Calculated properties

At the scalar-relativistic r²SCAN level, an isolated pair of neutral N and Hf atoms (lowest electronic state found) shows a highest occupied orbital energy (1.1 Å apart) of -3.68 eV, a highest occupied orbital energy (1.2 Å apart) of -3.92 eV, a highest occupied orbital energy (1.3 Å apart) of -4.20 eV, a highest occupied orbital energy (1.4 Å apart) of -4.50 eV and a highest occupied orbital energy (1.5 Å apart) of -4.80 eV.
At the scalar-relativistic r²SCAN level, an isolated system of one neutral chlorine atom and one neutral krypton atom (lowest electronic state found) shows a highest occupied orbital energy (0.2 Å apart) of -4.99 eV, a highest occupied orbital energy (0.25 Å apart) of -5.54 eV, a highest occupied orbital energy (0.3 Å apart) of -5.86 eV, a highest occupied orbital energy (0.35 Å apart) of -5.44 eV, a highest occupied orbital energy (0.4 Å apart) of -4.44 eV and a highest occupied orbital energy (0.45 Å apart) of -3.60 eV.
At the scalar-relativistic r²SCAN level, an isolated system of one neutral magnesium atom and one neutral selenium atom (lowest electronic state found) shows a highest occupied orbital energy (0.2 Å apart) of -4.32 eV, a highest occupied orbital energy (0.25 Å apart) of -3.81 eV, a highest occupied orbital energy (0.3 Å apart) of -2.59 eV, a highest occupied orbital energy (0.35 Å apart) of -3.31 eV, a highest occupied orbital energy (0.4 Å apart) of -3.49 eV and a highest occupied orbital energy (0.45 Å apart) of -4.05 eV.
At the scalar-relativistic r²SCAN level, an isolated system of one neutral chlorine atom and one neutral potassium atom (lowest electronic state found) shows a highest occupied orbital energy (1.6 Å apart) of -3.02 eV, a highest occupied orbital energy (1.8 Å apart) of -4.22 eV, a highest occupied orbital energy (2 Å apart) of -5.02 eV and a highest occupied orbital energy (2.2 Å apart) of -5.36 eV.
According to scalar-relativistic r²SCAN, an isolated system of one neutral selenium atom and one neutral antimony atom (lowest electronic state found) has a highest occupied orbital energy (1.3 Å apart) of -2.89 eV, a highest occupied orbital energy (1.4 Å apart) of -3.02 eV, a highest occupied orbital energy (1.5 Å apart) of -3.17 eV, a highest occupied orbital energy (1.6 Å apart) of -3.33 eV, a highest occupied orbital energy (1.8 Å apart) of -3.70 eV and a highest occupied orbital energy (2 Å apart) of -4.10 eV.
At the scalar-relativistic r²SCAN level, an isolated pair of neutral K and Lu atoms (lowest electronic state found) shows a highest occupied orbital energy (0.3 Å apart) of -3.51 eV, a highest occupied orbital energy (0.35 Å apart) of -3.55 eV, a highest occupied orbital energy (0.4 Å apart) of -3.25 eV, a highest occupied orbital energy (0.45 Å apart) of -3.94 eV, a highest occupied orbital energy (0.5 Å apart) of -3.89 eV and a highest occupied orbital energy (0.6 Å apart) of -3.86 eV.
At the scalar-relativistic r²SCAN level, an isolated system of one neutral aluminum atom and one neutral chlorine atom (lowest electronic state found) shows a highest occupied orbital energy (1.5 Å apart) of -5.01 eV, a highest occupied orbital energy (1.6 Å apart) of -5.18 eV and a highest occupied orbital energy (1.8 Å apart) of -5.55 eV.
At the scalar-relativistic r²SCAN level, an isolated system of one neutral potassium atom and one neutral krypton atom (lowest electronic state found) shows a highest occupied orbital energy (1.2 Å apart) of -2.52 eV, a highest occupied orbital energy (1.3 Å apart) of -3.15 eV, a highest occupied orbital energy (1.4 Å apart) of -3.09 eV, a highest occupied orbital energy (1.5 Å apart) of -2.75 eV, a highest occupied orbital energy (1.6 Å apart) of -2.58 eV and a highest occupied orbital energy (1.8 Å apart) of -2.44 eV.
At the scalar-relativistic r²SCAN level, an isolated system of one neutral sulfur atom and one neutral thallium atom (lowest electronic state found) shows a highest occupied orbital energy (0.3 Å apart) of -2.35 eV, a highest occupied orbital energy (0.35 Å apart) of -2.30 eV, a highest occupied orbital energy (0.4 Å apart) of -2.07 eV, a highest occupied orbital energy (0.45 Å apart) of -2.88 eV, a highest occupied orbital energy (0.5 Å apart) of -2.62 eV and a highest occupied orbital energy (0.6 Å apart) of -2.42 eV.
At the scalar-relativistic r²SCAN level, an isolated system of one neutral silver atom and one neutral platinum atom (lowest electronic state found) shows a highest occupied orbital energy (1.5 Å apart) of -4.64 eV, a highest occupied orbital energy (1.6 Å apart) of -4.72 eV, a highest occupied orbital energy (1.8 Å apart) of -5.02 eV, a highest occupied orbital energy (2 Å apart) of -5.05 eV, a highest occupied orbital energy (2.2 Å apart) of -4.87 eV and a highest occupied orbital energy (2.4 Å apart) of -5.08 eV.
According to scalar-relativistic r²SCAN, an isolated system of one neutral sulfur atom and one neutral vanadium atom (lowest electronic state found) has a highest occupied orbital energy (1.1 Å apart) of -3.98 eV, a highest occupied orbital energy (1.2 Å apart) of -3.30 eV, a highest occupied orbital energy (1.3 Å apart) of -3.37 eV, a highest occupied orbital energy (1.4 Å apart) of -3.37 eV, a highest occupied orbital energy (1.5 Å apart) of -3.50 eV and a highest occupied orbital energy (1.6 Å apart) of -3.70 eV.
At the scalar-relativistic r²SCAN level, an isolated system of one neutral helium atom and one neutral tantalum atom (lowest electronic state found) shows a highest occupied orbital energy (0.1 Å apart) of -4.66 eV, a highest occupied orbital energy (0.125 Å apart) of -4.68 eV, a highest occupied orbital energy (0.15 Å apart) of -4.73 eV, a highest occupied orbital energy (0.2 Å apart) of -4.84 eV, a highest occupied orbital energy (0.25 Å apart) of -4.64 eV and a highest occupied orbital energy (0.3 Å apart) of -4.42 eV.